{"compound": "2H-MoSe2", "system": "barium-for-molybdenum substitution (Ba(Mo))", "method": "r2SCAN+rVV10", "remark": "this charge state isn't settled", "nearest-neighbour distance dNN of Ba (neighbour: Se), charge 0 [angstrom]": 2.82, "Ba displacement from the ideal lattice site, charge state 0 [angstrom]": 0.53, "nearest-neighbour distance dNN of Ba (neighbour: Se), charge -1 [angstrom]": 2.85, "Ba displacement from the ideal lattice site, charge state -1 [angstrom]": 0.36, "nearest-neighbour distance dNN of Ba (neighbour: Se), charge -2 [angstrom]": 2.89, "Ba displacement from the ideal lattice site, charge state -2 [angstrom]": 0.01}
{"compound": "reaction intermediate of Ru(CH2CHCH2)2 + SiH2Cl2 → Ru(CH2CHCH2)2(SiH2Cl)Cl (oxidative addition, gas phase)", "system": "singlet, with both the old and the new bonds", "method": "r2SCAN-D4//ωB97X-D3(BJ)", "remark": "not checked against measurements", "relative enthalpy at 298 K (vs. separated reactants) [kJ mol⁻¹]": -150.8}
{"compound": "bare Mo(110)", "system": "one impact of a neutral 75 eV Ar atom, incident along the normal, aimed at a point 0.1 Å from the middle of the widest gap between the top atoms, on a line that passes 1.56 Å from Mo at the top and 1.72 Å from Mo at the top, slab at 0 K, at the moment of the greatest force on the projectile", "method": "PBEsol on r2SCAN geometries", "remark": "not checked against measurements; one trajectory, not a mean", "E_pot relative to the resting slab plus the isolated projectile [eV]": 43.27}
{"compound": "luzonite Ga0.75Al0.25As", "space_group": "No. 215", "system": "cobalt-for-gallium substitution (Co(Ga)), an ordered alloy", "method": "r²SCAN", "remark": "this charge state isn't settled", "QTAIM charge of the Co atom with the defect in the 0 charge state [e]": 0.49}
{"compound": "bare (111)-oriented rhodium surface", "system": "C atom (in C3NiO3; bonded to O and Ni) of the adsorbed product of the step Ni(CO)4 → Ni(CO)3* + CO*, coverage 1.01 per nm²", "method": "r2SCAN+rVV10", "remark": "the product may have lower forms", "C–O bond length [angstrom]": 1.14, "C–Ni bond length [angstrom]": 1.77, "vertical distance above the highest heavy atom of the adsorbate-free surface [angstrom]": 3.8}
{"compound": "free-standing (101) slab of polar orthorhombic (Pca21) HfO2 with 8 cation layers", "system": "polar axis c, 1×2 cell, with 3 × (OH⁻ added on the positive face and H⁺ added on the negative face) per 73 Å² cell", "method": "r2SCAN on r2SCAN+rVV10 geometries", "remark": "not checked against measurements; includes the effect of the field from its faces' net charge; the bare film is only metastable", "H2O uptake energy of the bare film, normalised to the number of charge pairs placed on its faces (negative if favourable) [eV]": -2.682}
{"compound": "W(110) precovered with 0.5 ML O in threefold hollow sites (2×1), with 14.2 Cl/nm² then adsorbed", "system": "reaction HCl(g) → Cl(surface) + 1/2 H2(g), 1.13 nm² cell", "method": "RPBE//r2SCAN+rVV10", "remark": "r2SCAN+rVV10 missed its lab check; a rebuilt layer, which a real surface needn't reach", "average ΔE of reaction over the coverage range from zero to the present coverage [eV]": -0.10}
{"compound": "RhSi", "space_group": "No. 62", "system": "Br(i) diffusion, at rest Br takes a site of Si and pushes that atom out, in the slowest direction, along [100]", "method": "PBEsol + harmonic transition-state theory on rescaled r2SCAN geometries and vibrations", "remark": "not checked against measurements; the lowest interstitial has a host atom off its site, which may take a high barrier to reach; the small cell strains the interstitial, raising its energy; the small cell strains the saddle, raising its energy; a lower path may have been missed; most of the impurity would be trapped at vacancies, so a measured diffusivity would be lower", "log₁₀[D(100 °C)/(m² s⁻¹)]": -37.5, "log₁₀[D(400 °C)/(m² s⁻¹)]": -23.9, "log₁₀[D(800 °C)/(m² s⁻¹)]": -17.6, "effective activation energy of diffusivity, −kB d(ln D)/d(1/T), at 400 °C [eV]": 2.26, "log₁₀[D₀/(m² s⁻¹)] at 400 °C": -7.0}
{"compound": "MgO", "space_group": "Fm-3m", "system": "Re on Mg's site, in its lowest form at each charge", "method": "DD-r2SCAN", "remark": "not checked against measurements", "Ω_rel at q = 0 [Å³]": 3.8}
{"compound": "ordered Hf0.5Zr0.5O2", "space_group": "No. 7", "system": "nitrogen-for-oxygen substitution (N(O)), on the O site with 2 Hf + 2 Zr neighbours at a mean 2.19 Å, and after taking an electron on the O site with 2 Hf + 2 Zr neighbours at a mean 2.19 Å, net spin 0 μB at charge +5 and 1 μB at charge +4, in a metastable form at charge +4", "method": "DD-r2SCAN", "remark": "it has rearranged away from the named sites; one charge is never the lowest (negative U); an unsure charge correction; a lower structure may be missing; the host also self-traps holes; such values missed their lab check", "emission FWHM at 0 K for hole capture in charge state +4 [eV]": 0.48}
{"compound": "solution-phase oxidation by HO2⁻ of the Ge–Si linkage in Ge(SiH3)(OH)2–SiH3 (a cluster mimicking SiGe, with water as solvent)", "system": "2 further explicit waters, etchant at 1 mol/L, multistep oxidation", "method": "ωB97M-V/C-PCM//B3LYP-D4", "remark": "this method missed its lab check; the change with temperature is unreliable; ωB97M-V's barriers for Ge and SiGe are far above those from measured etch rates", "log10 of the reaction rate per bond in 1/s from the Eyring equation at 80 °C with 1 M etchant": 4.0}
{"compound": "AlN in the NaCl (B1) structure containing 25% calcium and 25% tin on the metal sites", "system": "stress-free, one quasi-random Al24Ca12Sn12N48 cell", "method": "r2SCAN+rVV10", "ECN(N)": 4.6, "d_mean(N), bond length [angstrom]": 2.116}
{"compound": "gas-phase conversion of SiHCl(OH)2 to SiH(OH)3 via protonolysis by H2O with release of HCl", "method": "transition-state theory with Eckart tunneling on ωB97M-V//ωB97X-D3(BJ)", "remark": "this method missed its lab check on rates", "log₁₀ of the rate coefficient in cm³ molecule⁻¹ s⁻¹ at 100 °C in the high-pressure limit": -22.7, "log₁₀ of the rate coefficient in cm³ molecule⁻¹ s⁻¹ at 200 °C in the high-pressure limit": -21.0, "log₁₀ of the rate coefficient in cm³ molecule⁻¹ s⁻¹ at 300 °C in the high-pressure limit": -19.8, "log₁₀ of the rate coefficient in cm³ molecule⁻¹ s⁻¹ at 400 °C in the high-pressure limit": -18.9}
{"compound": "an extra Ti atom in amorphous La2O3", "system": "charge +4, Fermi level at mid-gap, mean over cells' lowest sites", "method": "r2SCAN+rVV10 on r2SCAN geometries", "remark": "not checked against measurements; a learned potential made the glass; the glass settled further in some cells", "solution energy with bulk titanium as the reference state [eV]": -5.83, "dissolution energy with respect to a free Ti atom [eV]": -10.70}
{"compound": "tetragonal (P42/nmc) Hf0.5Zr0.5O2 with Mg on 6.25% of the cation sites and compensating vacancies on 3.12% of the O sites", "system": "clamped to the polar phase's (001) plane at 0% biaxial strain, in its own lowest orientation, one quasi-random Hf15Zr15Mg2O62 cell", "method": "r²SCAN", "remark": "the same calculation in r2SCAN+rVV10 missed its lab check", "total energy relative to the ferroelectric orthorhombic (Pca2_1) film [meV per formula unit]": 12.4}
{"compound": "amorphous In-Zn oxide (In:Zn = 2:1)", "system": "O atom (neighbours In at 2.11 Å (which has 6 O), In at 2.11 Å (4 O), In at 2.12 Å (5 O), In at 2.44 Å (6 O); 2.63 Å from the defect) at interstitial H (charge -1; as H on metal; nearest metals In at 1.8 Å, In at 1.9 Å, In at 3.0 Å, In at 3.4 Å and Zn at 3.7 Å)", "method": "HSE06 on r2SCAN geometries", "remark": "such values missed their lab check; a learned potential made the glass; usually not the lowest form at this charge; includes a lasting rearrangement of the glass", "¹⁷O quadrupole coupling C_Q (eQV_zz/h) [MHz]": 3.45, "electric-field-gradient (EFG) asymmetry η": 0.48}
{"compound": "sphalerite (ZnS)", "system": "zinc vacancy (V(Zn)), net spin 1 μB at charge -1 and 0 μB at charge -2", "method": "HISS", "remark": "one charge is never the lowest (negative U); such values missed their lab check", "vertical photoluminescence energy for electron capture at charge -1 [eV]": 2.21, "vertical photoionisation energy for electron release from charge state -2 [eV]": 3.23, "photon energy of vertical emission on hole capture at charge -2, if radiative [eV]": 0.70, "vertical photoionisation energy for hole release from charge state -1 [eV]": 1.71}
{"compound": "bare Ir(111) facet", "system": "reaction Et* → CH2=CH2* + H* (ligand's decomposition on a metal; following C2H6 → Et* + H), 1.02 nm² cell", "method": "rev-vdW-DF2//r2SCAN+rVV10", "remark": "not checked against measurements", "energy of reaction [eV]": 0.04, "reaction energy for forming the product at the most favourable site found [eV]": -0.20}
{"compound": "Pca2₁ HfO2 with 6.25% Sn on the cation sites", "system": "(111) film at 0% biaxial strain, one quasi-random Hf30Sn2O64 cell, uniform polarization reversal with oxygen crossing the cation planes, through Pbcm", "method": "DFT-LDA", "remark": "not checked against measurements", "polarisation switching barrier [meV per formula unit]": 169.1, "E_reversed − E_initial (dopants fixed in place) [meV per formula unit]": 0.2, "Ps = ΔP/2 along the c axis [μC cm⁻²]": 68.6}
{"compound": "alpha-Al2O3", "space_group": "R-3c", "system": "C on O's site next to Mg on Al's site, in its lowest form at each charge", "method": "DD-r2SCAN", "remark": "not checked against measurements", "lowest principal value of the defect elastic dipole, q = +1, Fermi energy at the valence-band maximum (expansion positive) [eV]": 6.0, "second-largest principal value of the elastic dipole tensor Pij at q = +1 with the Fermi level at the valence band edge (positive sign for expansion) [eV]": 12.4, "largest eigenvalue of the defect force-dipole tensor at charge +1, with the Fermi level at the valence band edge (positive when the defect expands the lattice) [eV]": 23.7}
{"compound": "interstitial Ni in amorphous Ta3N5", "system": "mean over cells' lowest sites", "method": "r²SCAN", "remark": "not checked against measurements; a learned potential made the glass", "(+3/+2) charge transition level above the VBM [eV]": 0.45, "(+2/+1) charge transition level above the VBM [eV]": 1.20}
{"compound": "β-Ga2O3", "space_group": "C2/m", "system": "K on Ga's site, charge -1, spin 1/2, on the Ga site with 6 O at a mean 2.00 Å, about C1 symmetry, nucleus: Ga with 6 O at 1.93 to 2.08 Å, 3.26 Å from the atom with the most spin", "method": "DD-PBE0 on HSE06 geometries", "remark": "this charge is never the stable one", "nuclear quadrupole coupling constant (NQCC) of gallium-69 [MHz]": 9.88, "net unpaired spin inside the atomic Voronoi polyhedron [electrons]": -0.001}
{"compound": "gas-phase conversion of SiH2Cl2 to SiH2ClSCH3 via protonolysis by CH3SH with release of HCl", "method": "PBE0-D3(BJ)//ωB97X-D3(BJ)", "reaction enthalpy ΔHr (298 K) [kJ mol⁻¹]": 27.4}
{"compound": "adsorbate-free GaAs(110)", "system": "reaction H2S → SH* + H* (dissociative adsorption), 1.35 nm² cell", "method": "HSE06-D3(BJ)//r2SCAN+rVV10", "remark": "not checked against measurements", "adsorption energy prior to reaction, negative for binding [eV]": -0.96, "energy of the product relative to the separated reactants [eV]": -1.05}